polar orthorhombic (Pca21) HfO2 with Sc on 3.12% of the cation sites and V on 3.12% of the cation sites, stress-free, one quasi-random Hf30ScVO64 cell, single domain, axis 1 the long one and 3 along the polarization as counted from fluorite | r2SCAN+rVV10 (remark: not checked against measurements) | piezoelectric strain coefficient d33 -1.9 pm/V | piezoelectric strain coefficient d31 -5.5 pm/V | piezoelectric strain coefficient d32 -2.1 pm/V | piezoelectric strain coefficient d15 -4.4 pm/V | piezoelectric strain coefficient d24 6.6 pm/V | piezoelectric strain coefficient d33,f of a laterally clamped film, along c -3.98 pm/V
monoclinic IGZO [#10], W_In–F_i complex, cations ordered, In site, first shell of 6 O with mean distance 2.19 Å, m_tot = 0 μB at q = +2 and 1 μB at q = +1, metastable (not lowest-energy) state at q = +1 | DFT (r2SCAN) (remark: such energies were too low in their lab check) | vertical excitation energy from the defect level to the CBM, initial charge state +1 1.19 eV | vertical transition energy for radiative hole capture, initial charge state +1 0.60 eV
bulk diffusion of carbon in bcc tantalum | DFT-PBEsol (remark: the same calculation in r2SCAN missed its lab check) | substitutional C energy relative to the most stable C site there 3.04 eV | E(C_i) − E(most stable C state there) 0.00 eV
GaN(10-10) whose top Ga and N atoms carry one NH2 and one H respectively, after Cl has displaced 6.1 NH2 per nm², 0.99 nm² surface cell | RPBE//r2SCAN+rVV10 | ΔV_vac relative to the unmodified surface, referenced to the bulk-like potential in the slab interior 2.28 eV
the gas-phase reaction ZnCl2(NCMe) → ZnCl2 + MeCN, NCMe: acetonitrile | PBE0-D3(BJ) (remark: not checked against measurements) | molar reaction entropy Δ_rS_m at 298 K and 1 bar 103 J/(mol K)
Mo2C [Pbcn], interstitial S, most stable site, S taken from S2 gas | r2SCAN+rVV10 on rescaled r2SCAN geometries (remark: not checked against measurements; the lowest interstitial has a host atom off its site, which may take a high barrier to reach; in the undisturbed crystal it would dissolve less, bind to vacancies more strongly and perhaps move faster) | solution energy E_sol excluding zero-point energy 2.20 eV | zero-point-corrected dissolution energy (zero-point term from r²SCAN) 2.25 eV
amorphous In-Ga-Zn oxide (In:Ga:Zn = 3:2:1), In atom (bonded to 5 O; 3.56 Å from the defect) at an O vacancy (charge +2; the missing O was bonded to 4 In; nearest metals In at 2.3 Å, In at 2.4 Å, In at 2.6 Å, In at 2.7 Å and Ga at 3.3 Å) | DFT (r2SCAN) (remark: not checked against measurements; a learned potential made the glass; the structure isn't a minimum in HSE06; without the cell's charged background, about 0.2 eV higher per unit of positive charge; with the core hole its sign may differ) | In 1s binding energy shift in the initial-state approximation, relative to the In mean in the pristine film -0.36 eV | initial-state chemical shift of the In 1s XPS binding energy from the same atom's defect-free value 0.04 eV
m-zirconium dioxide, Ca_Zr–V_O complex, charge +1, spin 1/2, on the O site with 3 Zr at a mean 2.09 Å, about C1 symmetry, nucleus: O with 4 Zr at 2.15 to 2.27 Å, 2.73 Å from the atom with the most spin | hybrid DFT (HSE06) (remark: this charge is never the stable one) | spin-up minus spin-down p occupation in the atom's PAW sphere 0.018 electrons
adsorbate-free Cu(111), Cl atom (bonded to W, and to Cu of the surface; one of 2 alike) of intact adsorbed WCl5, surface coverage 1.14 nm⁻² | PBEsol ΔSCF on r2SCAN+rVV10 geometries (remark: not checked against measurements; may be in another magnetic state) | Cl 2p3/2 binding energy shift relative to Cl bonded to H in gas-phase HCl (work function of the adsorbate-free surface added) -4.11 eV
rutile tin dioxide [#136], Mn_Sn defect, total magnetic moment 3 μB for q = 0 and 4 μB for q = -1 | hybrid DFT (HSE06) (remark: such energies were too low in their lab check) | vertical excitation energy from the defect level to the CBM, initial charge state -1 1.58 eV | vertical transition energy for radiative hole capture, initial charge state -1 1.28 eV
an S vacancy near the interface of amorphous SiO2 on monolayer MoS2, 1.5 Å into the monolayer MoS2 from interface 1, at a site bonded to 3 Mo | HSE06+D3(BJ) (remark: one site in one model; shallow levels aren't counted; a broken-symmetry spin state) | stable charge state with the Fermi level at the VBM of monolayer MoS2 0.00 e | equilibrium charge state (EF at the 1L-MoS2 CBM) -1 e
gaseous Ge(O)Me, name: methyloxogermanium | binary-encounter-Bethe (BEB) theory on G0W0 levels//ωB97X-D3(BJ) (remark: not checked against measurements) | rate coefficient for ionization by electron impact (Maxwell–Boltzmann distribution, k_BT_e = 2 eV) 2.5e-16 m³/s | rate coefficient for ionization by electron impact (Maxwell–Boltzmann distribution, k_BT_e = 3 eV) 1.9e-15 m³/s | rate coefficient for ionization by electron impact (Maxwell–Boltzmann distribution, k_BT_e = 5 eV) 1.2e-14 m³/s | rate coefficient for ionization by electron impact (Maxwell–Boltzmann distribution, k_BT_e = 10 eV) 6e-14 m³/s